{"formula": "Ga2O3 in the amorphous phase", "case": "Ga atom (bonded to 4 O at 1.82 to 1.87 Å), defect-free, melt-quenched sample 6", "xc": "HSE06 on r²SCAN geometries", "remark": "such values missed their lab check; a learned potential made the glass", "⁷¹Ga NMR quadrupolar coupling parameter C_Q [MHz]": 9.2}
{"formula": "amorphous mixed oxide of indium, gallium and zinc in the atomic proportions 2:3:1", "case": "Ga atom (bonded to 4 O; 2.57 Å from the defect) at an O vacancy holding two H (charge +2; as one H on metal and a hydroxyl; the missing O was bonded to 2 In and 1 Ga; nearest metals Ga at 1.8 Å, In at 2.1 Å, In at 2.5 Å, Ga at 2.9 Å and Zn at 3.1 Å)", "xc": "LAK on r²SCAN geometries", "remark": "such values missed their lab check; a learned potential made the glass", "⁷¹Ga NMR quadrupolar coupling parameter C_Q [MHz]": -10.7}
{"formula": "a-InGaO (In:Ga = 1:5)", "case": "Ga atom (bonded to 4 O; 2.97 Å from the defect) at interstitial H (charge -1; as H on metal; nearest metals In at 1.7 Å, Ga at 2.3 Å, Ga at 2.7 Å, Ga at 2.9 Å and Ga at 3.0 Å)", "xc": "r2SCAN meta-GGA", "remark": "such values missed their lab check; a learned potential made the glass; usually not the lowest form at this charge; includes a lasting rearrangement of the glass", "⁷¹Ga NMR quadrupolar coupling parameter C_Q [MHz]": -23.1, "quadrupolar asymmetry parameter ηQ": 0.72}
{"formula": "InGaZnO4 (amorphous, low density, 4.75 g/cm³)", "case": "Ga atom (bonded to 4 O; 2.46 Å from the defect) at two interstitial H from a split H2 (charge 0; as one H on metal and a hydroxyl; the metals nearest to either H are Zn at 1.6 Å, Ga at 2.5 Å, Zn at 2.5 Å, Ga at 3.2 Å and In at 3.7 Å)", "xc": "r2SCAN meta-GGA", "remark": "such values missed their lab check; a learned potential made the glass", "⁷¹Ga NMR quadrupolar coupling parameter C_Q [MHz]": 19.7, "quadrupolar asymmetry parameter ηQ": 0.47}
{"formula": "amorphous mixed oxide of indium, gallium and zinc in the atomic proportions 1:4:1", "case": "Ga atom (bonded to 4 O; 2.68 Å from the defect) at an O vacancy (charge +2; the missing O was bonded to 2 In and 1 Ga; nearest metals In at 2.3 Å, Ga at 2.7 Å, In at 2.8 Å, Ga at 3.1 Å and Ga at 3.3 Å)", "xc": "r2SCAN meta-GGA", "remark": "such values missed their lab check; a learned potential made the glass", "⁷¹Ga NMR quadrupolar coupling parameter C_Q [MHz]": 28.1, "quadrupolar asymmetry parameter ηQ": 0.74}
{"formula": "a-GaZnO (Ga:Zn = 2:1)", "case": "Ga atom (bonded to 4 O at 1.82 to 1.90 Å), defect-free, melt-quenched sample 6", "xc": "HSE06 on r²SCAN geometries", "remark": "such values missed their lab check; a learned potential made the glass", "⁷¹Ga NMR quadrupolar coupling parameter C_Q [MHz]": -16.6}
{"formula": "a-InGaO (In:Ga = 2:1)", "case": "Ga atom (bonded to 4 O; 3.67 Å from the defect) at an O vacancy holding one H (charge +1; as H on metal; the missing O was bonded to 4 In; nearest metals In at 2.0 Å, In at 2.3 Å, In at 2.4 Å, In at 2.5 Å and In at 3.3 Å)", "xc": "r2SCAN meta-GGA", "remark": "such values missed their lab check; a learned potential made the glass; includes a lasting rearrangement of the glass", "⁷¹Ga NMR quadrupolar coupling parameter C_Q [MHz]": 13.4, "quadrupolar asymmetry parameter ηQ": 0.43}
{"formula": "a-GaZnO (Ga:Zn = 5:1)", "case": "Ga atom (bonded to 5 O; 3.55 Å from the defect) at an O vacancy (charge 0; the missing O was bonded to 1 Ga and 2 Zn; nearest metals Ga at 1.5 Å, Zn at 1.6 Å, Zn at 2.5 Å, Ga at 3.2 Å and Ga at 3.5 Å)", "xc": "r2SCAN meta-GGA", "remark": "such values missed their lab check; a learned potential made the glass", "⁷¹Ga NMR quadrupolar coupling parameter C_Q [MHz]": -8.3, "quadrupolar asymmetry parameter ηQ": 0.41}
{"formula": "amorphous In-Ga-Zn oxide (In:Ga:Zn = 1:3:2)", "case": "Ga atom (bonded to 4 O and 1 H; to 4 O without the defect; 1.92 Å from the defect) at interstitial H (charge -1; as H on metal; nearest metals Zn at 1.6 Å, Ga at 1.9 Å, Ga at 2.7 Å, Zn at 2.7 Å and Zn at 3.6 Å)", "xc": "LAK on r²SCAN geometries", "remark": "such values missed their lab check; a learned potential made the glass; usually not the lowest form at this charge", "⁷¹Ga NMR quadrupolar coupling parameter C_Q [MHz]": -27.7}
{"formula": "a-InGaO (In:Ga = 1:2)", "case": "Ga atom (bonded to 5 O; 3.96 Å from the defect) at interstitial H (charge -1; as a hydroxyl; nearest metals Ga at 2.5 Å, In at 2.7 Å, Ga at 2.8 Å, Ga at 3.0 Å and In at 3.1 Å)", "xc": "r2SCAN meta-GGA", "remark": "such values missed their lab check; a learned potential made the glass; metals trap two of the electrons, and in HSE06 such forms are almost never as stable as charge +1", "⁷¹Ga NMR quadrupolar coupling parameter C_Q [MHz]": -32.8, "quadrupolar asymmetry parameter ηQ": 0.19}
{"formula": "amorphous mixed oxide of indium, gallium and zinc in the atomic proportions 1:3:6", "case": "Ga atom (bonded to 4 O at 1.85 to 1.91 Å), defect-free, melt-quenched sample 5", "xc": "r2SCAN meta-GGA", "remark": "such values missed their lab check; a learned potential made the glass", "⁷¹Ga NMR quadrupolar coupling parameter C_Q [MHz]": 14.4, "quadrupolar asymmetry parameter ηQ": 0.81}
{"formula": "amorphous In-Ga-Zn oxide (In:Ga:Zn = 3:1:1)", "case": "Ga atom (bonded to 4 O; 3.91 Å from the defect) at interstitial H (charge -1; as a hydroxyl; nearest metals Ga at 2.4 Å, Ga at 2.4 Å, In at 3.0 Å, In at 3.0 Å and Zn at 3.3 Å)", "xc": "HSE06 on r²SCAN geometries", "remark": "such values missed their lab check; a learned potential made the glass; metals trap two of the electrons, and in HSE06 such forms are almost never as stable as charge +1; includes a lasting rearrangement of the glass; the sign means little, as η is near 1", "⁷¹Ga NMR quadrupolar coupling parameter C_Q [MHz]": 12.8}
{"formula": "a-GaZnO (Ga:Zn = 1:1)", "case": "Ga atom (bonded to 4 O; 3.71 Å from the defect) at interstitial H (charge +1; as a hydroxyl; nearest metals Ga at 2.4 Å, Zn at 2.7 Å, Ga at 2.8 Å, Zn at 2.8 Å and Ga at 3.4 Å)", "xc": "LAK on r²SCAN geometries", "remark": "such values missed their lab check; a learned potential made the glass", "⁷¹Ga NMR quadrupolar coupling parameter C_Q [MHz]": -17.3}
{"formula": "amorphous mixed oxide of indium, gallium and zinc in the atomic proportions 1:2:1", "case": "Ga atom (bonded to 4 O; 3.84 Å from the defect) at an O vacancy (charge 0; the missing O was bonded to 1 In and 2 Ga; nearest metals Ga at 1.5 Å, Ga at 1.8 Å, In at 2.9 Å, In at 2.9 Å and Zn at 3.2 Å)", "xc": "HSE06 on r²SCAN geometries", "remark": "such values missed their lab check; a learned potential made the glass", "⁷¹Ga NMR quadrupolar coupling parameter C_Q [MHz]": 31.6}
{"formula": "a-GaZnO (Ga:Zn = 1:2)", "case": "Ga atom (bonded to 4 O; 3.81 Å from the defect) at an O vacancy (charge +2; the missing O was bonded to 1 Ga and 2 Zn; nearest metals Zn at 2.1 Å, Zn at 2.1 Å, Ga at 2.5 Å, Zn at 2.9 Å and Zn at 3.3 Å)", "xc": "HSE06 on r²SCAN geometries", "remark": "such values missed their lab check; a learned potential made the glass; includes a lasting rearrangement of the glass", "⁷¹Ga NMR quadrupolar coupling parameter C_Q [MHz]": 11.4}
{"formula": "a-InGaO (In:Ga = 1:1)", "case": "Ga atom (bonded to 5 O; 2.78 Å from the defect) at interstitial H (charge +1; as a hydroxyl; nearest metals Ga at 2.5 Å, In at 2.7 Å, In at 2.7 Å, Ga at 2.8 Å and In at 3.1 Å)", "xc": "LAK on r²SCAN geometries", "remark": "such values missed their lab check; a learned potential made the glass", "⁷¹Ga NMR quadrupolar coupling parameter C_Q [MHz]": -21.0}
{"formula": "amorphous mixed oxide of indium, gallium and zinc in the atomic proportions 3:2:1", "case": "Ga atom (bonded to 4 O at 1.82 to 1.87 Å), defect-free, melt-quenched sample 7", "xc": "HSE06 on r²SCAN geometries", "remark": "such values missed their lab check; a learned potential made the glass; the sign means little, as η is near 1", "⁷¹Ga NMR quadrupolar coupling parameter C_Q [MHz]": 11.8}
{"formula": "a-InGaO (In:Ga = 3:1)", "case": "Ga atom (bonded to 4 O at 1.83 to 1.87 Å), defect-free, melt-quenched sample 6", "xc": "r2SCAN meta-GGA", "remark": "such values missed their lab check; a learned potential made the glass", "⁷¹Ga NMR quadrupolar coupling parameter C_Q [MHz]": -14.4, "quadrupolar asymmetry parameter ηQ": 0.87}